Calculated properties

| crystal | space group | case | method | remark | result |
|---|---|---|---|---|---|
| adlayer of RuCp on Al-terminated RuAl(100) | - | periodic surface cell of 1.61 square nanometres | r2SCAN+rVV10//rev-vdW-DF2 | not checked against measurements; a forced packing, past saturation; the program warned about an electronic state | E_f per adsorbate at 5.6 nm⁻² (average, referenced to Ru(s), CH4(g) and H2(g)) 7.46 eV |
| Mo(110) + 8.0 F nm⁻² (terrace) | - | etch step *MoF4 + *F → MoF5(g) (the Mo is an adatom, and takes F from the terrace), in-plane supercell area: 1.12 nm2 | r2SCAN+rVV10 | - | ΔZPE‡ 0.01 eV |
| gas-phase reaction AlH2(OtBu) → AlH(OtBu) + H | - | - | a collision-limit estimate on r2SCAN-D4//PBE0-D3(BJ) | not checked against measurements | maximum possible log10 k∞ at 200 °C, k∞ in s⁻¹ -20.1; maximum possible log10 k∞ at 300 °C, k∞ in s⁻¹ -13.7; maximum possible log10 k∞ at 400 °C, k∞ in s⁻¹ -9.1 |
| aqueous conversion of HP2O7³⁻ (singlet, protonated at phosphoryl O) to HP2O7³⁻ (singlet, closed by a hydrogen bond from an acidic OH to another of its oxygens, protonated at phosphoryl O) | - | ligand, in any protonation state: pyrophosphate | r2SCAN-D4/SMD//B3LYP-D4 with no outer waters | not checked against measurements | ΔG⦵ at 25 °C -17.9 kJ/mol |
| yttrium-doped ZrO2 in the polar Pca2_1 phase, Y on 6.25% of cation sites with compensating V_O on 1.56% of O sites | - | film orientation (001), biaxial strain +2%, alloy model: one Zr30Y2O63 SQS, domain state: single, tensor axes: 1 = long axis, 3 = P direction from the fluorite reference | GGA-PBEsol | not checked against measurements | elastic stiffness constant C44 72 GPa; elastic stiffness constant C55 56 GPa; elastic stiffness constant C66 86 GPa |
| monoclinic ZrO2 | P21/c | F on O's site next to interstitial H, charge +1, spin 1/2, on the O site with 3 Zr at a mean 2.09 Å, about C1 symmetry, nucleus: Zr with 7 O at 2.08 to 2.25 Å, 3.25 Å from the atom with the most spin | r2SCAN on HSE06 geometries | hardly checked against measurements for such a metal; this charge is never the stable one; the orbital term is left out, and may be large; the isotropic part lacks core polarization; in a test radical the isotropic part was over 25% off the all-electron value | ⁹¹Zr anisotropic hyperfine coupling constant b (A∥ = a + 2b) -4.82 MHz |
| monoclinic hafnium oxide | - | Fe on the Hf site, lowest-energy structure taken separately for each charge | DD-r2SCAN | the spin is unsure; the supercell may bias an open shell's anisotropy; not checked against measurements | algebraically smallest eigenvalue of P_ij, the elastic dipole tensor, in the 0 charge state (positive if the crystal expands) -11.7 eV; median of the three elastic dipole tensor eigenvalues for the defect with charge 0 (positive when the crystal tends to expand) -3.6 eV; elastic dipole tensor, max. principal value (q = 0, > 0 for expansion) 0.7 eV |
| antipolar orthorhombic (Pbca) HfO2 doped with 9.38 cat.% Ba, charge-compensated by oxygen vacancies on 4.69% of the O sites | - | 0 GPa, Hf29Ba3O61 quasirandom supercell, single configuration | r²SCAN | not checked against measurements | smallest pseudocubic lattice constant 5.053 Å; intermediate pseudocubic lattice constant 5.161 Å; largest of the three pseudocubic cell lengths 5.288 Å |